formula & space group & case & theory & remark & result \\
\hline
TaSTe & I$\bar{4}$m2, No. 119 & neutral Ta self-interstitial, supercell size: 24 atoms, reference: pure elements & LDA & doubtful: it includes the strain energy of another functional's geometry & formation energy -0.76 eV \\
Ti$_{2}$NbTaAl$_{8}$ & Cm, No. 8 & - & GGA-PBE & doubtful: it includes the strain energy of another functional's geometry & formation energy -0.37 eV per atom \\
Sc$_{4}$AlN$_{5}$ & R$\bar{3}$m, No. 166 & neutral vacant Sc site (site 2 of 2), supercell size: 40 atoms, reference: pure elements & PET-OMat-S (machine-learned potential) & - & formation energy 9.25 eV \\
(100) SrCu$_{2}$Sb$_{2}$ surface & P4/nmm, No. 129 & 11.5-Å-thick slab & GGA-PBE & - & mean distance to the nearest neighbour 2.762 Å; distance between the film's outermost nuclei 9.549 Å; shortest distance between two atoms 2.581 Å \\